{"formula": "ZnHg2Se2S", "sg": "Cmc21", "xc": "r2SCAN+rVV10", "formation energy [eV/atom]": -0.4}
{"formula": "scheelite-type ThGeO4", "xc": "HSE06 hybrid DFT", "formation energy [eV/atom]": -2.9}